First-principles data

NiAl(110) with 1.1 bromine atoms per square nanometre on the terrace, etch step *Ni + *Br → NiBr(g) (the Ni is an adatom, and takes Br from the terrace), 0.92 nm² supercell by r²SCAN+rVV10 -> Bader charge of the reacting Al atom in the activated complex 1.91 e, Bader charge of the reacting Br atom in the activated complex -0.65 e